First-principles data

## Na₂LiSn (space group #194)
PET-OMat-S (machine-learned potential) results
remark: without LO-TO splitting
highest optical phonon frequency at Γ: 274 cm^-1

## ZrTiInN (space group #187)
SevenNet-0 (machine-learned potential) results
remark: without LO-TO splitting
highest optical phonon frequency at Γ: 474 cm^-1

## Hg₅Se₂Te₃ (space group #5)
PET-OMat-S+D3(BJ) (machine-learned potential) results
remark: without LO-TO splitting
highest optical phonon frequency at Γ: 164 cm^-1

## WGeSi (space group #12)
PET-OMAD-S (machine-learned potential) results
remark: without LO-TO splitting
highest optical phonon frequency at Γ: 392 cm^-1

## ZrTiSi₂ (space group #31)
r2SCAN meta-GGA results
remark: without LO-TO splitting
highest optical phonon frequency at Γ: 431 cm^-1

## LaSH (space group P4/nmm)
PET-OMat-S (machine-learned potential) results
remark: without LO-TO splitting
highest optical phonon frequency at Γ: 965 cm^-1

## ScInSe₃ (space group #156)
PBE+D3(BJ) results
remark: without LO-TO splitting
highest optical phonon frequency at Γ: 270 cm^-1

## PtBi2 (space group I4/mmm)
PET-MAD-S 1.6 (machine-learned potential) results
remark: without LO-TO splitting
highest optical phonon frequency at Γ: 98 cm^-1